| Crystal | Case | Theory | Remark | C_Q (e²qQ/h) of ¹⁷O [MHz] |
|---|---|---|---|---|
| amorphous InGaZnO4 (cooled at 270 K/ps) | O atom (bonded to 3 Ga; to 1 In and 2 Ga without the defect; 3.38 Å from the defect) at interstitial H (charge -1; as a hydroxyl; nearest metals Ga at 2.2 Å, Ga at 2.3 Å, Ga at 2.6 Å, Zn at 2.7 Å and Ga at 2.8 Å) | LAK on r2SCAN geometries | such values missed their lab check; a learned potential made the glass; metals trap two of the electrons, and in HSE06 such forms are almost never as stable as charge +1; includes a lasting rearrangement of the glass | 5.27 |